Formula; Symmetry; System; Method; Remark; Result
ordered Ga₀.₇₅Al₀.₂₅N; Cm; (010) face, thickness t = 6.4 Å; DFT (r2SCAN); doubtful: it includes the strain energy of another functional's geometry; surface energy γ 2.11 J m-2
AuCuSb₂; P3̄m1; (101̄0) face, thickness t = 3.7 Å; DFT (r2SCAN); -; density of states within about 0.2 eV of the Fermi energy 0.230 states/eV per atom